Simulation summary

[r2SCAN meta-GGA] Ga2Cu4Y (I4/mmm), constrained to the YCu4Al2 lattice: density of states within about 0.2 eV of the Fermi level = 0.327 states/eV per atom